## InAl3Ga2As6 (P3m1)
PBEsol results
formation energy: -0.33 eV per atom

## NiPtGeSi (Pmc21)
PBE results
remark: doubtful: it includes the strain energy of another functional's geometry
formation energy: -0.40 eV per atom